tetragonal Pb3In2O5Se (P4/mmm), on the lattice of Ba3In2O5Se by EV93 -> conduction-band effective mass 0.22 mₑ
hexagonal trifluoroarsine (AsF3) (P63), at 4 GPa by r2SCAN+D3(BJ) -> calculated direct band gap 6.192 eV
Hf2SnO (Fdd2), at 4 GPa by HSE06 -> DOS near E_F (about ±0.2 eV) 0.175 states/eV per atom
tetragonal LuScCu2O2Se2 (P4mm), -4.5% uniaxial strain along [110] by LDA+U -> mean atomic volume 14.2 Å^3/atom
OsP4 (C2221) by HSE06 -> density ρ 6.772 g/cm^3, mean nearest-neighbour (NN) spacing 2.204 Å, lattice constant a 5.107 Å, unit-cell edge length b 10.61 Å, c lattice constant 5.685 Å, mean Os-site bond distance (CN = 6) 2.355 Å [lab value: OsP4 (r (CdP4 type), P21/c): density 6.78 g/cm³ (298 K, X-ray density)]
tetragonal NaCdAsO4 (I-4) by MVS -> m_h* (harmonic average over directions) 5.371 mₑ
tetragonal TaPd6Zn (P4/mmm) by PET-OMat-S (machine-learned potential) -> B_0 171 GPa
monoclinic Sr2Mo2CP2 (C2/m), +1% biaxial strain in the (100) plane by MACE-MPA-0 (machine-learned potential) -> E(ε) − E(0) 1.447 meV/atom, ⟨σ_∥⟩ (tension positive) 1.130 GPa